{"compound": "In2HgS4", "space_group": "Fd-3m", "method": "r²SCAN", "density [g/cm³]": 5.67, "energy above competing phases [meV/atom]": -27, "cohesive energy [eV/atom]": 3.07, "experiment": "density = 5.79 g/cm³ (spinel, directly measured density)"}
{"compound": "LiCdSiO4H", "space_group": "P2_1", "method": "r2SCAN+D4", "density [g/cm³]": 3.98, "energy above competing phases [meV/atom]": 50}